Computed values

gas-phase reaction CH3CH2CH2N(CH3)CH3 → CH3CH2CH2 + N(CH3)2
functional: a collision-limit estimate on CCSD(T)//PBE0-D3(BJ) with Lindemann falloff
remark: not checked against measurements
common logarithm of an upper bound to k in s⁻¹ at 300 °C, N2 bath gas at 100 Pa: -9.3

the aqueous conversion of [Sc(OH)(H2O)5]²⁺ (octahedral, singlet) to [Sc(OH)(H2O)7]²⁺ (dodecahedral, singlet), balanced by liquid water
functional: ωB97M-V/SMD//B3LYP-D4 with 12 explicit outer waters and a learned potential's vibrations
remark: not checked against measurements; unsure by about 10 kJ/mol
ΔG°(25 °C): 13.0 kJ/mol

gaseous Si(NH2)(NMe2), name: amido(dimethylamido)silicon
functional: ωB97M-V//ωB97X-D3(BJ)
remark: not checked against measurements
vertical ionization potential: 8.53 eV
adiabatic ionization energy (AIE): 7.97 eV

Si adatom on the Ca-terminated (010) surface of CrB-type CaSi, most stable bulk-truncated termination
functional: GGA-PBEsol
remark: the same calculation in r2SCAN missed its lab check on pure metals' adatoms
migration barrier along [001]: 1.10 eV
Arrhenius activation energy for diffusion (formation + migration) in direction [001], stoichiometric material at 300 °C: 1.70 eV
migration energy Em for motion across [001]: 1.35 eV
diffusion activation energy normal to [001], including the defect formation energy, for the stoichiometric crystal at 300 °C: 1.95 eV

isolated system of one neutral oxygen atom and one neutral krypton atom, lowest state identified, spin-unrestricted SCF
functional: scalar-relativistic r2SCAN
twice the total spin projection (2S_z) at 0.6 Å: 0.00
twice the total spin projection (2S_z) at 0.7 Å: 0.00
twice the total spin projection (2S_z) at 0.8 Å: 0.00
twice the total spin projection (2S_z) at 0.9 Å: 0.00
twice the total spin projection (2S_z) at 1 Å: 0.00
twice the total spin projection (2S_z) at 1.1 Å: 0.00

Cu(111) with adsorbed CHC(CF2)O
functional: optB88-vdW//rev-vdW-DF2
remark: the same calculation in rev-vdW-DF2 missed its lab check
formation energy ΔEf with respect to gaseous CH4, H2O, HF and H2: 6.45 eV

wurtzite AlN, ruthenium on the aluminum site, spin magnetic moments of 2 and 3 μB in charge states -1 and -2, respectively
functional: HISS
remark: the spin is unsure; a lower electronic state was found; such values missed their lab check
PL band width W(0 K) for electron capture by the -1 state: 0.46 eV

Ti (space group P63/mmc), randomly located boron interstitial defects (B_i), mean over directions with stationary atoms, 3.1 defects for every 100 sites of the host lattice
functional: r2SCAN + Kubo-Greenwood on PBEsol geometries
remark: not checked against measurements
residual resistivity ρ0: 83.7 μΩ-cm
residual electrical resistivity normalized by defect concentration: 27 μΩ cm per % of sites